Computed values

LuCdKH$_{6}$ in #156, in the unit cell of KMgLuH$_{6}$
functional: GGA-PBEsol
mean NN distance: 2.020 Å
average of the 6 shortest interatomic distances from the Cd site: 1.963 Å

Ge$_{6}$TeSe$_{5}$ in #8, +1.2% uniaxial strain parallel to [001]
functional: HSE06@PBE
remark: doubtful: the step to a band edge, which was taken from another method's bands, may not hold here
calculated lowest direct band-gap energy E$_{dir}$: 0.535 eV

Al$_{2}$InScO$_{6}$ in #164
functional: SevenNet-0 (machine-learned potential)
lowest optical phonon frequency at Γ (imaginary shown as negative): 107.1 cm-1

MgS$_{2}$ in #166, starting from the R$\bar{3}$m structure
functional: PBE+D3(BJ)
calculated lowest direct band-gap energy E$_{dir}$: 1.059 eV